compound	system	method	remark	result
low-density a-InGaZnO4 model with ρ = 5.53 g·cm⁻³	O atom (bonded to 2 In and 2 Zn; 2.67 Å from the defect) at an O vacancy holding two H (charge 0; as two H on metals; the missing O was bonded to 4 In; nearest metals In at 2.1 Å, In at 2.3 Å, In at 2.3 Å, In at 2.5 Å and Zn at 3.5 Å)	r2SCAN	such values missed their lab check; a learned potential made the glass; the structure isn't a minimum in HSE06	quadrupole coupling C_Q of ¹⁷O 1.62 MHz; field-gradient asymmetry η 0.74
amorphous SiO2 with 4.1 OH per nm²	isopropoxodimethylaluminium adsorbed, 1.45 nm² cell	r2SCAN+rVV10	one patch of a glass that a learned potential made; the reference surface relaxed to a lower form; the slab has a lower form	change in the cell's dipole moment on adsorption (positive if its positive end points outward) -0.41 e Å; zero-point correction to the adsorption energy 0.05 eV; harmonic entropy of adsorption (250 °C, 1 bar) -238 J/(mol K)